Simulation summary

compound, symmetry, functional, calculated band gap [eV]
La2Be2GeSi, P63mc, PBEsol, 0.00
Na(H2S)(SeH), C2/m, r²SCAN+rVV10, 3.44
Sr5P2O2, P4/nmm, r2SCAN, 1.59
ScHfPt2GeAs, P21/m, r²SCAN+D4, 0.00
čejkaite (sodium uranyl tricarbonate), Cc, HSE06, 4.41
NbMn2Rh3 intermetallic, P-6m2, r2SCAN, 0.00
tungsten sulfide W2S5, P1, r²SCAN+rVV10, 1.20
barium ruthenium niobium oxide Ba2RuNbO6, Pm-3m, r2SCAN, 0.00
K3Ir2O6F3, R-3c, HSE06, 2.36
lutetium copper zinc arsenide LuCuZnAs2, P3m1, HSE06, 0.55
KIrO4, I41/amd, HSE06, 2.12
molybdenum nickel zinc phosphide MoNi2ZnP3, R3m, r²SCAN+rVV10, 0.00